Compound; Symmetry; Case; Method; Remark; CBM effective mass [m₀]
francium telluride Fr2Te3; Cmc2_1, #36; -; r2SCAN meta-GGA; -; 0.41
Ge1 O1; Imm2, #44; freestanding sheet, 4-layer slab; rVV10; -; 0.69
ordered In0.5Ga0.25Al0.25Te; C2, #5; -; HISS; -; 0.33
Al2SiS; I-42d; -; r2SCAN meta-GGA; -; 0.34
Lu1 O1 P1 Zn1; C2/m, #12; -; DFT (PBEsol); -; 0.33
Ca1 Cl2 O4; Ccce, #68; -; rVV10; -; 0.74
ordered CsK0.5Rb0.5As3; Fmm2, #42; -; HSE06 hybrid DFT; doubtful; 1.22
Bi1 S9 Sb1 Si3; P6_3, #173; -; r2SCAN meta-GGA; -; 0.86
rubidium mercury bismuth bromide RbHgBiBr6; P312, #149; -; r²SCAN+SOC; doubtful; 1.60
Cs2K2ZnBi2 intermetallic; R-3m, #166; -; DFT-LDA; -; 0.19
magnesium iodide MgI2; R-3m, #166; freestanding sheet, 2-layer slab; HISS; -; 0.37
beryllium zinc tin arsenide BeZnSn2As4; I-4, #82; -; HSE06 hybrid DFT; -; 0.08
K3AgH4; Imm2; -; EV93; -; 0.79
B1 Ga4 In1 P6; Cm, #8; -; r2SCAN meta-GGA; -; 0.23
cesium rubidium palladium sulfide CsRbPdS2; Imm2, #44; -; r2SCAN meta-GGA; -; 1.09
Ba2CdAsP; Ima2; -; DFT (PBEsol); -; 0.41
Bi1 K1 Mg2 Rb1 Sb1; Imm2, #44; -; r²SCAN+rVV10; -; 0.13
Au1 Ba1 Ca1 Cl1 O2; P2/m, #10; -; r²SCAN+D3(BJ); -; 0.63
ordered In0.25Al0.625Ga0.125Se0.5S0.5; Cm, #8; -; rVV10; doubtful; 0.49
Al4 As2 Cd1 P1 Sb1 Se1; Pm, #6; -; EV93; doubtful; 0.40
CrSeI; P21/m; -; HSE12s; doubtful; 0.54
I2 Pd1 Se1; P-1, #2; -; r2SCAN meta-GGA; doubtful: the gap is so narrow that the bands may be inverted; 0.27
Al1 Ga1 S1 Se2; Cc, #9; -; r2SCAN meta-GGA; -; 0.27
ordered Ga0.2Al0.8As0.4Sb0.6; I-4m2, #119; -; DFT-LDA; -; 0.18